DFT results

When the etch step (*O)Si(CH3)3 + H2O(g) → *OH + Si(CH3)3(OH)(g) (H2O breaking the last Si-O back bond) on α-cristobalite SiO2(101) with 4.9 single silanols per nm² (1.63 nm² cell) is calculated with transition-state theory on RPBE//r2SCAN+rVV10 (remark: r2SCAN+rVV10 missed its lab check on barriers), the log base 10 of the number of barrier crossings per second per open site from the gas at 25 °C and 1 Torr is -24.7, the log base 10 of the number of barrier crossings per second per open site from the gas at 250 °C and 1 Torr is -13.7 and the log base 10 of the number of barrier crossings per second per open site from the gas at 600 °C and 1 Torr is -7.7.

We ran HSE06 ΔSCF on r2SCAN+rVV10 geometries on an O atom (in C3H9HfO3; bonded to C and Hf; accepting an H bond from O; one of 3 alike) of the adsorbed product of the step O-H* + Hf(OMe)4 → O-Hf(OMe)3* + MeOH on hydroxyl-covered (0001) face of alpha-Al2O3 bearing 15.3 bridged OH groups per square nanometre (coverage 0.73 per nm²) (remark: not checked against measurements; the product may have lower forms) and found that its ΔBE(O 1s) vs. O bonded to C and Hf in Hf(OMe)4(g) is -1.84 eV.

We ran ωB97M-V//ωB97X-D3(BJ) on the gas-phase reaction Zr(N(CH3)2)4 + cyclo[NHSiH2NHSiH2] → Zr(NHSiH2NHSiH2N(CH3)2)(N(CH3)2)3 (second reactant: a molecular model of a silazane ring of two Si; surface modeled: silicon nitride) (remark: not checked against measurements; the new group bends back onto the metal, which a surface may not allow; a structure keeps a stray imaginary mode) and found that its enthalpy change of the reaction at 298 K is -139.2 kJ/mol, its Gibbs free energy of the products relative to the reactants at 100 °C and 1 bar is -62.6 kJ/mol, its Gibbs free energy of the products relative to the reactants at 200 °C and 1 bar is -42.8 kJ/mol, its Gibbs free energy of the products relative to the reactants at 300 °C and 1 bar is -23.4 kJ/mol and its Gibbs free energy of the products relative to the reactants at 400 °C and 1 bar is -4.2 kJ/mol.

We ran ωB97M-V/SMD//B3LYP-D4 on Si nitride Si-N bond cleavage by H3PO4 + H3O⁺ (Si(NH2)3-NHSiH3 cluster, water as solvent) (3 further explicit waters, etchant at 1 mol/L, its parts already together, associative path) (remark: this method missed its lab check; probably overstates the barrier, as another protonated group would leave first; ωB97M-V's Si-N barriers are far below those from measured etch rates) and found that its effective activation Gibbs energy at 25 °C (maximum rise above the lowest preceding minimum, reactants included) is 42.2 kJ/mol and its log10 k (Eyring, per bond, k in s⁻¹, 25 °C, 1 M preassociated etchant) is 5.4.

When an O atom (bonded to 1 In and 3 Zn at 1.87 to 2.25 Å) in amorphous In-Ga-Zn oxide (In:Ga:Zn = 3:1:2) (defect-free, quenched sample 5) is calculated with LAK on r2SCAN geometries (remark: such values missed their lab check; a learned potential made the glass), the ¹⁷O NMR quadrupolar coupling parameter C_Q is 1.58 MHz.

When Tc_Al in 2H-AlN (in its lowest form at each charge) is calculated with DD-r2SCAN (remark: not checked against measurements), the min eig(P_ij), elastic dipole tensor, q = +2, E_F − E_VBM = 0 (positive for expansion) is 1.1 eV, the P_2 (principal elastic dipole components ordered P_1 ≤ P_2 ≤ P_3, positive = expansive), q = +2, E_F = E_VBM is 1.1 eV and the largest principal value of the elastic dipole tensor in charge state +2 with the Fermi level at the VBM (positive for lattice expansion) is 14.6 eV.

We ran optB88-vdW//rev-vdW-DF2 on N(CH3)3 transfer from adsorbed AlH3(N(CH3)3) to the Al-terminated Al3Ti(110) surface (leaving adsorbed AlH3) (remark: this method puts whole depositions too far uphill) and found that its reaction energy with each species adsorbed separately is -0.14 eV.

When the reaction BH2* → BH* + H* (decomposition of an adsorbed fragment; the group's H moves to a surface Si atom that is three or more bonds from its site, and its B atom bonds to a surface Si atom that is two bonds from its site) at the two atoms of one dimer (Si-BH2 and Si-H) on otherwise clean Si(001)-2×1, with one C atom just under the site (2.36 nm² cell) is calculated with rev-vdW-DF2//r2SCAN+rVV10 (remark: r2SCAN+rVV10 missed its lab check on barriers; the surface rearranged as it relaxed), the activation barrier is 0.86 eV and the activation energy for the back reaction is 1.01 eV.

We ran unimolecular rate theory on ωB97M-V//PBE0-D3(BJ) on gaseous AlI3 (10 Pa in 100 Pa of N2) (remark: this method missed its lab check on main-group rates; faster routes may be missing) and found that its log10 of the upper-bound overall first-order rate of one-step unimolecular decomposition in s⁻¹ at 100 °C is -30.8, its log10 of the upper-bound overall first-order rate of one-step unimolecular decomposition in s⁻¹ at 200 °C is -21.0, its log10 of the upper-bound overall first-order rate of one-step unimolecular decomposition in s⁻¹ at 300 °C is -15.3 and its log10 of the upper-bound overall first-order rate of one-step unimolecular decomposition in s⁻¹ at 400 °C is -11.3.

We ran LAK ΔSCF on r2SCAN geometries on the nearest metal to an H on metal at an O vacancy holding one H (charge +1) in amorphous In-Ga-Zn-O (In:Ga:Zn = 5:1:3) (remark: not checked against measurements; a learned potential made the glass) and found that its intersite spread in the chemical shift of the Ga 2p photoelectron binding energy (1σ, restricted to the 4 sites where that atom is Ga) is 0.26 eV.

We ran DFT (r2SCAN) on the polar Pca2₁ phase of HfO2 with 6.25 cat.% Ce (clamped to the polar phase's (001) plane at 0% biaxial strain, in its own lowest orientation, one quasi-random Hf30Ce2O64 cell) (remark: not checked against measurements) and found that its shortest cell edge in the pseudocubic setting is 5.058 Å, its intermediate axis length of the pseudocubic unit cell is 5.089 Å and its longest pseudocubic lattice constant is 5.268 Å.

We ran PW6B95-D3(BJ)//ωB97X-D3(BJ) on the product complex of the gas-phase ligand exchange Pt(MeCp)(CH3)3 + AlCl3 → Pt(MeCp)(CH3)2Cl + Al(CH3)Cl2 (singlet) (remark: not checked against measurements) and found that its enthalpy relative to the separated reactants at 298 K is -68.1 kJ/mol.

We ran DFT (r2SCAN) on AlN (wurtzite), Ca content 16.7% and Si content 16.7% of cation sites (stress-free, one quasi-random Al32Ca8Si8N48 cell) (remark: not checked against measurements) and found that its lattice constant a is 3.185 Å and its unit-cell parameter c is 5.087 Å.

When Sm-type Li (r2SCAN structure) is calculated with r2SCAN + Boltzmann transport with a constant mean free path (remark: not checked against measurements), the three-axis average of the transverse orbital MR at a field-mean free path product of 100 T nm is 0.91 %, the three-axis average of the transverse orbital MR at a field-mean free path product of 1000 T nm is 14 %, the orbital LMR at B × MFP = 100 T nm (mean of three axes) is 0.056 % and the orbital LMR at B × MFP = 1000 T nm (mean of three axes) is 1.2 %.

We ran transition-state theory on ωB97M(2)//PBE0-D3(BJ) on the gas-phase reaction PH2(OEt) → PH + EtOH (remark: not checked against measurements; the products need a change of spin) and found that its log10(k∞/s⁻¹) at 200 °C is -16.0, its log10(k∞/s⁻¹) at 300 °C is -10.8 and its log10(k∞/s⁻¹) at 400 °C is -7.1.

We ran a mean-field microkinetic model on r2SCAN+rVV10//rev-vdW-DF2 (worse than guessing on published processes) on thermal (plasma-free) ALD of Rh on Rh(111), RhH(PF3)4 + O2 chemistry (doses: 10 Pa for 2 s then 100 Pa for 10 s, with 5 s purges) (remark: this model missed its lab check; the slab's lower magnetic state isn't used; no growth of Rh, with solid RhP2 favoured; that may be false, as this functional puts deposition too far uphill; the precursor alone deposits more if its residues can form a compound; a gap in growth may be false, as a full layer can jam in the model) and found that its net GPC (Rh, 300 °C) is 0.00 atoms/nm².